| Crystal | Symmetry | Case | Method | Remark | HSE06 migration barrier of interstitial Cu along the lowest-energy path [eV] |
|---|---|---|---|---|---|
| Sc3Ga5O12 (scandium gallium oxide) | Ia-3d, No. 230 | - | HSE06 (on a learned potential's structures, which DFT didn't relax again where its forces were small, with any size correction from that potential's own relaxations, and in HSE06's lattice) | - | 0.734 |
| dolomite-type barium titanium borate | - | - | HSE06 (on a learned potential's structures, which DFT didn't relax again where its forces were small, with any size correction from that potential's own relaxations, and in HSE06's lattice) | - | 0.125 |
| tribarium silicate | I4/mcm, No. 140 | - | a search for hops corrected in HSE06 (with a learned potential, which alone relaxed some or all structures) | here with no correction for the supercell's size | 0.853 |
| CaAlO4B | Ccc2, No. 37 | ion: Cu, by: interstitial, directions: 1 | a search for hops corrected in HSE06 (with a learned potential, which alone relaxed some or all structures) | here with no correction for the supercell's size | 0.82 |
| Ga2SnO4 (gallium tin oxide) | Ama2, No. 40 | - | HSE06 (on a learned potential's structures, which DFT didn't relax again where its forces were small, with any size correction from that potential's own relaxations, and in HSE06's lattice) | - | 0.678 |
| thorium tellurite | P2_1/c, No. 14 | - | a search for hops corrected in HSE06 (with a learned potential, which alone relaxed some or all structures) | - | 0.621 |
| wurtz-stannite CdLi2GeO4 | - | - | a search for hops corrected in HSE06 (with a learned potential, which alone relaxed some or all structures) | - | 0.568 |
| ZnBeO2 (zinc beryllium oxide) | I-42d, No. 122 | - | a search for hops corrected in HSE06 (with a learned potential, which alone relaxed some or all structures) | - | 0.839 |